{"compound": "NO₆Zr₂AsF₆", "space_group": "I4₁md, no. 109", "method": "DFT (r2SCAN)", "mass density [g/cc]": 2.18, "atomization energy per atom [eV per atom]": 5.05}
{"compound": "Al₂Ge", "space_group": "P4/nmm, no. 129", "method": "DFT (r2SCAN)", "mass density [g/cc]": 4.07, "formation energy with respect to competing phases [meV atom⁻¹]": 180, "atomization energy per atom [eV per atom]": 3.51, "density of states at the Fermi level [per eV per atom]": 0.40}
{"compound": "Al₈Co₄Sc", "space_group": "I4/mmm, no. 139", "method": "DFT (r2SCAN)", "mass density [g/cc]": 4.64, "formation energy with respect to competing phases [meV atom⁻¹]": 57, "atomization energy per atom [eV per atom]": 4.43, "density of states at the Fermi level [per eV per atom]": 0.54}
{"compound": "ZnHfO3", "space_group": "P21", "method": "DFT (r2SCAN)", "mass density [g/cc]": 8.28, "formation energy with respect to competing phases [meV atom⁻¹]": 65, "atomization energy per atom [eV per atom]": 6.14}
{"compound": "WB₆", "space_group": "C2/m, no. 12", "method": "DFT (r2SCAN)", "mass density [g/cc]": 6.99, "formation energy with respect to competing phases [meV atom⁻¹]": 106, "atomization energy per atom [eV per atom]": 6.52, "density of states at the Fermi level [per eV per atom]": 0.10}
{"compound": "Fe₄Ge₃", "space_group": "P3̄m1, no. 164", "method": "DFT (r2SCAN)", "mass density [g/cc]": 7.46, "formation energy with respect to competing phases [meV atom⁻¹]": 33, "atomization energy per atom [eV per atom]": 4.35, "density of states at the Fermi level [per eV per atom]": 0.53}
{"compound": "Tc₂LaLiO₆", "space_group": "R3, no. 146", "method": "DFT (r2SCAN)", "mass density [g/cc]": 6.22, "atomization energy per atom [eV per atom]": 5.79}
{"compound": "Mn₂CrK₃P₃", "space_group": "Cmme, no. 67", "method": "DFT (r2SCAN)", "mass density [g/cc]": 3.01, "formation energy with respect to competing phases [meV atom⁻¹]": 19, "atomization energy per atom [eV per atom]": 3.12}
{"compound": "TaAl₂O₅", "space_group": "P1, no. 1", "method": "DFT (r2SCAN)", "mass density [g/cc]": 6.71, "formation energy with respect to competing phases [meV atom⁻¹]": 70}
{"compound": "MoTa₂N₅", "space_group": "C2/m, no. 12", "method": "DFT (r2SCAN)", "mass density [g/cc]": 9.01, "formation energy with respect to competing phases [meV atom⁻¹]": 145, "atomization energy per atom [eV per atom]": 6.55, "density of states at the Fermi level [per eV per atom]": 0.14}
{"compound": "Cu3InAlBi3", "space_group": "P-1", "method": "r2SCAN+rVV10", "mass density [g/cc]": 8.36, "formation energy with respect to competing phases [meV atom⁻¹]": 47, "atomization energy per atom [eV per atom]": 3.37, "density of states at the Fermi level [per eV per atom]": 0.19}
{"compound": "NbNaO₃", "space_group": "Pna2₁, no. 33", "observed": "NbNaO3 (orthorhombic, Pbcm): density 4.55 g/cm³", "method": "DFT (r2SCAN)", "mass density [g/cc]": 4.60, "formation energy with respect to competing phases [meV atom⁻¹]": -48, "atomization energy per atom [eV per atom]": 5.95}